DFT results

Task: estimate the r2SCAN+rVV10 result for a freestanding sheet of cadmium bromide (CdBr2).
Answer: average in-plane Young's modulus of the sheet 28.04 N/m

Q: What does r2SCAN meta-GGA give for a sheet of WO2?
A: The average in-plane Young's modulus of the sheet is 251.3 N/m.

Q: What does DFT (PBE) give for a sheet of As2Se3?
A: The average in-plane Young's modulus of the sheet is 38.42 N/m.

Q: What does DFT (PBEsol) give for a freestanding sheet of tin dioxide (SnO2)?
A: The average in-plane Young's modulus of the sheet is 125.8 N/m.

Q: What does PET-OMAD-S+D3(BJ) (machine-learned potential) give for a sheet of InSe?
A: The average in-plane Young's modulus of the sheet is 46.78 N/m.

Task: estimate the PET-MAD-S 1.6 (machine-learned potential) result for a freestanding sheet of magnesium chloride (MgCl2).
Answer: average in-plane Young's modulus of the sheet 39.98 N/m

Q: What does r2SCAN meta-GGA give for a freestanding sheet of MoSeTe?
A: The average in-plane Young's modulus of the sheet is 95.42 N/m.

Task: estimate the GFN1-xTB (tight binding) result for a freestanding sheet of platinum disulfide (PtS2).
Answer: average in-plane Young's modulus of the sheet 50.74 N/m

Task: estimate the DFT (PBEsol) result for a freestanding sheet of zirconium disulfide (ZrS2).
Answer: average in-plane Young's modulus of the sheet 75.01 N/m

Q: What does PW91 give for a freestanding sheet of hafnium diselenide (HfSe2)?
A: The average in-plane Young's modulus of the sheet is 66.29 N/m.

Q: What does DFT (PBEsol) give for a freestanding sheet of ordered AlSe0.5S0.5?
A: The average in-plane Young's modulus of the sheet is 75.73 N/m.

Q: What does PET-OMat-S (machine-learned potential) give for a sheet of CdSnO2?
A: The average in-plane Young's modulus of the sheet is 27.77 N/m.

Q: What does CHGNet 0.3.0 (machine-learned potential) give for a freestanding sheet of GeSSe?
A: The average in-plane Young's modulus of the sheet is 53.13 N/m.

Task: estimate the Stillinger-Weber (force field) result for a freestanding sheet of ordered WS0.5Se1.5.
Answer: average in-plane Young's modulus of the sheet 123.6 N/m

Task: estimate the PET-OMat-S (machine-learned potential) result for a sheet of VSeTe.
Answer: average in-plane Young's modulus of the sheet 50.79 N/m

Q: What does SevenNet-l3i5 (machine-learned potential) give for a freestanding sheet of silicon (Si)?
A: The average in-plane Young's modulus of the sheet is 76.11 N/m.